crystal	symmetry	case	functional	result
Sc2GaAlN4 (scandium gallium aluminum nitride)	P2/m	+1% [100] uniaxial strain	r2SCAN	theoretical smallest direct gap 1.554 eV
In5NP2As2	R3m	under an applied pressure of 3 GPa	PET-MAD-S 1.6+D3(BJ) (machine-learned potential)	lowest optical phonon at the zone centre (negative if imaginary) 29.49 cm⁻¹